First-principles data

the reaction Cu(C2H4)* → Cu* + C2H4* on Al-terminated θ-CuAl2(001) | harmonic transition-state theory on r²SCAN+rVV10//rev-vdW-DF2 (remark: the same calculation in rev-vdW-DF2 missed its lab check on barriers) | log₁₀ of the forward rate constant k_f (s⁻¹) at 200 °C 10.4 | log₁₀ of the forward rate constant k_f (s⁻¹) at 300 °C 10.6 | log₁₀ of the forward rate constant k_f (s⁻¹) at 400 °C 10.8
isolated Sc⁰–Ni⁰ atom pair, unrestricted formalism, lowest electronic state obtained | scalar-relativistic r²SCAN | 2M_S at R = 0.2 Å 5 | 2M_S at R = 0.25 Å 1 | 2M_S at R = 0.3 Å 1 | 2M_S at R = 0.35 Å 1 | 2M_S at R = 0.4 Å 1 | 2M_S at R = 0.45 Å 1
an O vacancy near the interface of SiO2 on Si(001) (model 2), 1.4 Å into the Si from interface 1, total charge 0, reaction: Si-Si + H2 → Si-H + H-Si | RPBE (remark: one path at one site in one model; may include a change elsewhere in the stack; not checked against measurements) | transition-state energy relative to the isolated neutral site and gas-phase H2 2.44 eV | energy of the final state with respect to the neutral site plus free H2 0.76 eV
polar o-phase of ZrO2 (Pca2₁), polar-phase (111) in-plane lattice, ε_∥ = +3%, this phase in its lowest-energy epitaxial orientation | HSE06 on r²SCAN+rVV10 geometries (remark: not checked against measurements) | computed energy gap 5.5 eV
the reaction Al(CH3)2BrCl* → Al(CH3)BrCl* + CH3* on Al-terminated γ-TiAl(110) | r²SCAN+rVV10//rev-vdW-DF2 (remark: the same calculation in rev-vdW-DF2 missed its lab check; a lower path, on which other bonds change too, may exist; the slab's lower magnetic state isn't used) | energy barrier for the surface reaction from the adsorbed initial state 1.16 eV
Cr-doped polar orthorhombic ZrO2 (Pca2₁) with Cr on 6.25% of cation sites and charge-compensating vacancies on 1.56% of O sites, zero external stress, random alloy modelled by one Zr30Cr2O63 SQS | HSE06 | average low-frequency dielectric constant at constant strain 24.2 | static dielectric constant along the long a axis at fixed strain 20.3 | ε_22^S (static) 25.5 | κ along the polar axis c (static, fixed strain) 26.6
individual Ti atom on the (111) surface of Cu | r²SCAN+rVV10 | nearest-neighbour distance to Cu at the saddle point for the most facile hop 2.42 Å | z_TS − z_top(clean) for the lowest-barrier hop 1.92 Å | Bader charge at the saddle point for the most favorable hop 0.97 e | magnitude of the adatom's Hirshfeld magnetic moment (spin only) at the easiest hop's transition state 1.90 Bohr magnetons
zinc-blende InP [F-43m], Sb on In's site, neutral, 1e20 defects/cm³ | r²SCAN + T-matrix and Boltzmann transport (remark: this method missed its lab check) | mean rate of pure mass-difference scattering of phonons by defects at 0.5 THz 0.00019 ns⁻¹ | mean rate of pure mass-difference scattering of phonons by defects at 1 THz 0.0046 ns⁻¹ | mean rate of pure mass-difference scattering of phonons by defects at 1.5 THz 0.060 ns⁻¹ | mean rate of pure mass-difference scattering of phonons by defects at 2 THz 0.44 ns⁻¹ | mean rate of pure mass-difference scattering of phonons by defects at 3 THz 0.40 ns⁻¹
a-Si3N4 surface bearing 4.3 NH2 groups and 4.3 NH groups per nm², reaction N-H* + MoCl5 → N-MoCl4* + HCl at a full inhibitor layer of benzoic acid (bound by PhCOOH + NH2* → C7H5O2* + NH3; 4.3 per nm²), lateral cell area 1.16 nm², under 10 Pa of gas | transition-state theory on r²SCAN+rVV10 (remark: not checked against measurements; a higher saddle may lie on the way; an unconfirmed saddle; its edge-sharing tetrahedra may be unusually reactive; one patch of a glass that a learned potential made; the by-product is still bonded; the slab has a lower form; with estimated vibrations) | common logarithm of the rate coefficient for the reverse process (per second) at 400 °C 10.3
the reaction (CH3)2NNH2* → N(CH3)2* + NH2* on Rh(111) | rev-vdW-DF2 (remark: this method missed its lab check) | energy barrier for the surface reaction from the adsorbed initial state 0.38 eV | E_TS relative to the gas-phase reactant -1.32 eV
hydroxylated (101) surface of α-cristobalite SiO2, 4.9 OH nm⁻², all single silanols, reaction O-Hf(C5H5)(NMe2)2* + O3 → O-Hf(C5H5)(NMe2)(NMeCH2-OOOH)* (oxidant's insertion; following O-H* + HfCp(NMe2)3 → O-Hf(C5H5)(NMe2)2* + HNMe2; the grafted Hf is bonded to one O of the surface), periodic surface cell, 1.63 nm² | transition-state theory on r²SCAN+rVV10 (remark: not checked against measurements; a barrierless path may exist; a higher saddle may lie on the way; a lower path may exist; an electron probably moves on adsorption; one determinant describes ozone poorly; the surface has already gained unpaired spins) | log10 of the rate coefficient in s⁻¹ for crossing the barrier out of the adsorbed state at 100 °C 5.8 | log10 of the rate coefficient in s⁻¹ for crossing the barrier out of the adsorbed state at 200 °C 7.0 | log10 of the rate coefficient in s⁻¹ for crossing the barrier out of the adsorbed state at 300 °C 7.9 | log10 of the rate coefficient in s⁻¹ for crossing the barrier out of the adsorbed state at 400 °C 8.4
Br in place of one Si atom 6.1 Å below the Si-terminated CoSi2(111) surface | rev-vdW-DF2 | height h of Br above the top atoms of the bare surface -5.93 Å | off-site displacement of Br 0.16 Å | Br–Co nearest-neighbour distance 2.36 Å | Br–Si nearest-neighbour distance 2.78 Å | Br Bader charge -0.31 e | largest atomic displacement in the host lattice 0.21 Å
LaRh3Si2 [P6/mmm], r2SCAN-relaxed structure | r²SCAN + SOC + Boltzmann transport with a constant mean free path (remark: the same calculation in r2SCAN missed its lab check; so anisotropic that a polycrystal's value can lie far from the mean) | 295 K ordinary Hall coeff. (low field, B along a, − for electrons, + for holes) 3.31 ×10⁻¹⁰ m³/C | ordinary weak-field Hall coefficient at 295 K with the field along the c axis (negative for electron-like carriers) -11.3 ×10⁻¹⁰ m³/C | ordinary Hall coefficient R_0 in the weak-field limit at 295 K, averaged over directions (negative for electron-like carriers) -1.56 ×10⁻¹⁰ m³/C
bixbyite diindium trioxide, F interstitial adjacent to a F interstitial, charge -1, spin 1/2, about C1 symmetry, nucleus: In with 6 O at 2.07 to 2.21 Å, 2.13 Å from the atom with the most spin | r²SCAN on HSE06 geometries (remark: the isotropic part lacks core polarization) | isotropic part of the ¹¹⁵In hyperfine interaction -97.6 MHz | b(¹¹⁵In) (A∥ = a + 2b) -2.42 MHz
0.25 ML O(hcp)/Ru(0001) in the (2×2) phase, reaction H2 → H* + H* (with one H going to the surface's O), simulation cell cross-section 1.01 nm² | r²SCAN+rVV10 | transition-state Bader charge of the reacting Ru atom 0.06 e | transition-state Bader charge of the reacting O atom -1.01 e
4H-SiC [P63mc], B on Si's site next to a vacancy of C, 4H polytype, charge +1, on the C site with 4 Si at 1.88 to 1.90 Å and the Si site with 4 C at 1.89 to 1.90 Å, atom: Si with 3 C at 1.86 to 1.87 Å, 1.9 Å from the defect | r²SCAN (remark: the vacancy's electrons may be shared out unevenly) | QTAIM atomic charge of Si in the ground state 2.17 e | defect-induced change in the Bader charge on silicon -0.57 e
gaseous NHtBu, name: tert-butylaminyl radical | binary-encounter-Bethe (BEB) theory on Hartree-Fock orbitals with an ωB97M-V threshold (remark: not checked against measurements; its ionization threshold is unsure) | total electron ionization cross section at 10 eV 0.0136 Å² | total electron ionization cross section at 12 eV 0.146 Å² | total electron ionization cross section at 15 eV 0.891 Å² | total electron ionization cross section at 20 eV 3.50 Å² | total electron ionization cross section at 30 eV 7.67 Å² | total electron ionization cross section at 50 eV 11.4 Å²
InGaZnO4 (indium gallium zinc oxide) [P2/m], Al-on-Ga substitution adjacent to a missing In atom, Ga/Zn row ordering, q = -3, In site with 6 In–O bonds of 2.15–2.21 Å | r²SCAN (remark: such values missed their lab check) | initial-state O 1s core-level shift ΔE_B with respect to the perfect crystal for the atom at 1.2 Å from the defect centre -2.05 eV | initial-state O 1s core-level shift ΔE_B with respect to the perfect crystal for the atom at 1.9 Å from the defect centre -1.06 eV | oxygen 1s initial-state core-level shift (CLS) in binding energy with respect to the pristine crystal, for the one atom with the lower value among 2 inequivalent types 2.8 Å from the center of the defect -1.94 eV | initial-state O 1s core-level shift (CLS, binding-energy scale) from pristine bulk for one atom in the shell 2.8 Å from the defect center, higher in value of the shell's 2 site classes -1.72 eV | initial-state O 1s core-level shift ΔE_B with respect to the perfect crystal for the atom at 3.0 Å from the defect centre -0.95 eV | initial-state O 1s core-level shift ΔE_B with respect to the perfect crystal for the atom at 3.1 Å from the defect centre -0.97 eV
orthorhombic nickel monosilicide [Pnma], As-on-Si substitution adjacent to a missing Si atom, minimum-energy geometry along the jump path | RPBE (remark: not checked against measurements) | V_rel -0.6 Å^3
hcp cobalt metal [P63/mmc], substitutional Sn impurity | PBEsol (remark: the same calculation in RPBE missed its lab check) | V_rel 8.0 Å^3 | strain derivative of the formation energy under tensile biaxial strain in the (001) plane -162 meV/% | dE_f/dε (uniaxial stress ∥ [100], tensile ε > 0) -48 meV/%
the gas-phase ion-pair formation e⁻ + Ir(SiH3)(CO)2 → Ir(CO)2⁻ + SiH3⁺ + e⁻ | PBE0-D3(BJ)//ωB97X-D3(BJ) (remark: not checked against measurements) | 0 K thermochemical limit for the reaction 8.99 eV
amorphous WO3 with 4.1 OH per nm² (a model of tungsten's native oxide), Hf(NO3)4 adsorbed, 1.46 nm² cell | r²SCAN+rVV10 (remark: one patch of a glass that a learned potential made) | d(Hf_ads–O_surf), shortest 2.14 Å | d(O_ads–H_surf), shortest 1.74 Å | d(N_ads–H_surf), shortest 2.37 Å | percentage elongation of the most stretched Hf-O bond of the adsorbate 5 % | net Bader charge of the adsorbed molecule -0.07 e
the gas-phase dissociative ionization e⁻ + ZnMe2(PMe3) → ZnMe2 + PMe3⁺ + 2 e⁻ | PBE0-D3(BJ)//ωB97X-D3(BJ) (remark: not checked against measurements) | 0 K thermochemical limit for the reaction 7.92 eV
F on O's site in amorphous In-Ga oxide (In:Ga = 2:1), at an O site originally bonded to Ga at 1.86 Å, Ga at 1.94 Å, In at 2.26 Å | DD-PBE0 (remark: a learned potential made the glass; not checked against measurements; one site in one model; includes a lasting rearrangement of the glass) | transition level ε(+/-) measured down from the CBM -0.88 eV